[r2SCAN molecular dynamics] bare Pt(111), one impact of a neutral 6.8 eV Xe atom, incident at 45° from the normal, on a line that passes 1.08 Å from Pt at the top and 1.87 Å from Pt at the top, slab at 0 K (remark: not checked against measurements; one trajectory, not a mean): kinetic energy retained by the reflected xenon = 3.87 eV, scattered Xe energy normalized to its incident energy = 56.9 %, polar emission angle of reflected xenon, measured from the target normal = 53 deg, angular deflection of the scattered xenon from its initial direction = 83 deg